{"formula": "dihafnium sulfide (Hf₂S)", "sg": "P6₃/mmc", "xc": "r²SCAN", "D_calc [g/cm³]": 11.11, "atomisation energy per atom [eV/atom]": 6.40, "DOS at EF [per eV per atom]": 0.37, "observed": "density 11 g/cm³ (x-ray)"}
{"formula": "KMgSb", "sg": "P4/nmm", "xc": "r²SCAN+rVV10", "D_calc [g/cm³]": 3.27, "ΔE vs. competing phases [meV/atom]": -128, "atomisation energy per atom [eV/atom]": 2.59}
{"formula": "La₂NiCuGa₆", "sg": "P4mm", "xc": "r²SCAN", "D_calc [g/cm³]": 7.19, "ΔE vs. competing phases [meV/atom]": -2, "atomisation energy per atom [eV/atom]": 3.98, "DOS at EF [per eV per atom]": 0.37}
{"formula": "sodium orthotitanate (Na₄TiO₄)", "sg": "P-1", "xc": "r²SCAN", "D_calc [g/cm³]": 2.70, "ΔE vs. competing phases [meV/atom]": -63, "atomisation energy per atom [eV/atom]": 4.57}
{"formula": "Li₃VS₄", "sg": "P-43m", "xc": "r²SCAN+rVV10", "D_calc [g/cm³]": 1.64, "ΔE vs. competing phases [meV/atom]": 33, "atomisation energy per atom [eV/atom]": 3.99}
{"formula": "gallium dichloride (GaCl₂)", "sg": "Pnna", "xc": "r²SCAN+rVV10", "D_calc [g/cm³]": 2.96, "ΔE vs. competing phases [meV/atom]": 30, "atomisation energy per atom [eV/atom]": 3.11, "observed": "density 2.7 g/cm³"}
{"formula": "NaLi3SiO4", "sg": "P1", "xc": "r²SCAN", "D_calc [g/cm³]": 2.49, "ΔE vs. competing phases [meV/atom]": 38, "atomisation energy per atom [eV/atom]": 4.90}
{"formula": "cesium nitrite (CsNO₂)", "sg": "Cmcm", "xc": "r²SCAN", "D_calc [g/cm³]": 3.57, "ΔE vs. competing phases [meV/atom]": 14, "atomisation energy per atom [eV/atom]": 3.76, "observed": "CsNO2 (cubic, Pm-3m): density 3.5 g/cm³"}